Mo2O5 in I41/amd, No. 141 by the learned potential PET-MAD, at its own relaxed structure and not DFT's => V0 (MLIP-relaxed structure) 13.07 Å^3/atom, ML-potential energy of formation for structures optimised with the same potential -2.056 eV per atom, ΔE_MLIP vs. competing phases (all phases MLIP-relaxed) 46 meV/atom
Pt3P2 in Cm, No. 8 by the learned potential PET-MAD, at its own relaxed structure and not DFT's => V0 (MLIP-relaxed structure) 16.84 Å^3/atom, ML-potential energy of formation for structures optimised with the same potential -0.468 eV per atom, ΔE_MLIP vs. competing phases (all phases MLIP-relaxed) 73 meV/atom